{"compound": "Hf₄ZrN₅", "space_group": "I4/m", "method": "DFT-PBEsol", "E_form [eV/atom]": -1.96}
{"compound": "ZrHf₃C₂N₂", "space_group": "Pm", "system": "+1% uniaxial strain along [001], other dimensions held", "method": "vdW-DF-cx", "calculated E_g [eV]": 0.00}
{"compound": "PbSi₇C₈", "space_group": "P3m1", "method": "DFT-PBE", "remark": "doubtful: it includes the strain energy of another functional's geometry", "E_form [eV/atom]": 0.09}
{"compound": "Ta₆CN₂", "space_group": "C2/m", "system": "+1.2% biaxial strain in the (001) plane", "method": "DFT (r2SCAN)", "distance from Ta to its farthest first-shell neighbor [Å]": 2.191, "(001) out-of-plane strain [%]": -1.265}